First-principles data

Ga2SeS [R3m], sheet, 2 layers by PBE+rVV10L (remark: doubtful) → ionization energy 5.9 eV
TiGeCSi [#156], (11-20) slab, 3.6 Å slab by GGA-PBE → ionization energy 3.5 eV
ordered AlP0.5As0.5 [#156], (11-20) slab, 9.9 Å slab by PBE+D3(BJ) → ionization energy 5.6 eV
Bi2Te3 (dibismuth tritelluride) [#166], nanosheet, 2-layer stack by PBE+D3 → ionization energy 4.9 eV; vs experimental value: Bi2Te3 (R-3m): ionisation energy 5.3 eV (photoemission threshold)
GaAlPSb [#160], (11-20) slab, 6.2 Å slab by DFT-LDA → ionization energy 5.2 eV
Na3YCl6 (sodium yttrium chloride) [#148], (11-20) slab, 3.5 Å slab by GGA-PBE → ionization energy 6.5 eV
rutile germanium(IV) oxide, (001) slab, 4.4 Å slab by GGA-PBEsol → ionization energy 6.9 eV
NaLaO2 (sodium lanthanum oxide) [#141], (110) slab, 10.2 Å slab by HSEsol → ionization energy 4.5 eV